r2SCAN+rVV10 predicts that a vacuum-separated ZrO$_2$ ($\bar{1}$11) slab containing 5 cation layers and constructed from the monoclinic structure (space group P21/c) (44 Å² surface cell with 1 O chemisorbed on each side of the slab in a peroxide configuration) (remark: not checked against measurements) has a surface stress along the cell's 6.76 Å edge (positive if tensile) of 2.11 N/m, a surface stress perpendicular to the cell's 6.76 Å edge (positive if tensile) of 0.61 N/m and a magnitude of the shear surface stress along the cell's 6.76 Å edge of 0.95 N/m.